Calculated properties

## otherwise H-covered Si(110), reaction SiF4(g) → SiF3* + F* (dissociative adsorption) at two bonded surface atoms (bare Si and bare Si), 1.25 nm² cell
rev-vdW-DF2//r2SCAN+rVV10 results
remark: r2SCAN+rVV10 missed its lab check on barriers
barrier height ΔE‡ referenced to the adsorbed reactant state: 0.45 eV
relative energy of the TS (separated reactants = 0): 0.22 eV
energy barrier in the reverse direction: 2.02 eV
overall activation energy (maximum energy increase from any state to any later state): 0.45 eV

## hydroxylated α-cristobalite SiO2(101) (single silanols, 4.9 OH/nm²), reaction O-H* + InCl3 → O-InCl2* + HCl (first ligand exchange), simulation box cross-sectional area: 1.63 nm2
r2SCAN+rVV10 results
remark: this method missed its lab check on barriers
barrier height ΔE‡ referenced to the adsorbed reactant state: 0.66 eV
relative energy of the TS (separated reactants = 0): -0.66 eV
back-reaction barrier from the surface-bound products: 0.06 eV
overall barrier for reaction and desorption, taken as the largest uphill energy difference from any earlier to any later state: 1.07 eV

## β-Si3N4(0001) with 6.0 OH and 6.0 NH per nm², reaction Mo(MeCp)(CO)2(NO) → Mo(MeCp)(CO)(NO)* + CO (Mo(MeCp)(CO)2(NO) = dicarbonyl(methylcyclopentadienyl)(nitrosyl)molybdenum), 1.50 nm² cell
optB88-vdW//r2SCAN+rVV10 results
remark: r2SCAN+rVV10 missed its lab check on barriers; a lower path may exist; the slab has a lower form
transition-state energy relative to the adsorbed state: 1.56 eV
E_TS − E(separated reactants): 0.66 eV

## H-covered Si(001)-(2×1) with rebonded SB step edges, apart from the reacting sites, reaction SiH4(g) → SiH3* + H* (dissociative adsorption; SiH3 goes to the Ge atom and H to the Si atom) at two neighbouring rebonded atoms at a step's foot (bare Si and bare Ge), slab model with a 4.73 nm² lateral cell
HSE06-D3(BJ)//r2SCAN+rVV10 results
remark: r2SCAN+rVV10 missed its lab check on barriers
forward reaction barrier from the adsorbed state: 0.15 eV
saddle-point energy relative to the separated reactants: -0.30 eV
reverse barrier height E_b,rev: 2.12 eV